Cd6SSeTe4 (space group #8) by MACE-MPA-0 (machine-learned potential) → VRH shear modulus G 8.84 GPa, VRH Young's modulus 23.43 GPa, VRH Poisson's ratio 0.325, polycrystalline longitudinal sound velocity 2.579 km/s, polycrystalline shear wave velocity 1.313 km/s, elastic Debye temperature θD 134.0 K
Nb2BiO6 (space group #12) by GGA-PBEsol → N(E) within ~0.2 eV of EF 0.436 states/eV per atom, VRH shear modulus G 38.69 GPa, VRH Young's modulus 104.9 GPa, VRH Poisson's ratio 0.355, polycrystalline longitudinal sound velocity 5.184 km/s, polycrystalline shear wave velocity 2.458 km/s
Pt2MoS4Se2 (space group #187) by HSE → computed energy gap 0.0 eV
MgCd2SSe2 (space group #156) by r²SCAN → a-axis lattice constant 3.915 Å, lattice constant c 9.612 Å, crystal density 5.716 g/cm³, mean nearest-neighbour distance 2.744 Å
ZrCd2 (space group I41/amd), -0.75% biaxial strain in the (001) plane by GGA-PBEsol → cell volume per atom 21 Å3/atom
ordered MnRu2Si0.5Ge0.5 (space group #123) by r²SCAN → N(E) within ~0.2 eV of EF 0.544 states/eV per atom, spin polarization near the Fermi level 90.30 %, VRH shear modulus G 135.0 GPa, VRH Young's modulus 342.9 GPa, elastic stiffness coefficient c11 439.4 GPa, elastic stiffness coefficient c12 132.9 GPa
Y3GaSe4S2 (space group #1), under biaxial strain of +1.2% in the (001) plane by PET-OMat-S (machine-learned potential) → cell volume per atom 26 Å3/atom
KGeVCl6 (space group C2), spins up-up-down-down by SCAN0 → computed energy gap 3.0 eV